Q: What does r²SCAN give for PdCo<sub>3</sub>Hf<sub>8</sub> in No. 21?
A: The mean Bader charge (Hf) is 0.93 e, the mean Bader charge (Co) is -1.81 e and the mean Bader charge (Pd) is -2.00 e.

Q: What does r²SCAN give for Zr3Ru4Ga in P4/mmm?
A: The mean Bader charge (Zr) is 1.57 e, the mean Bader charge (Ru) is -1.26 e and the mean Bader charge (Ga) is 0.33 e.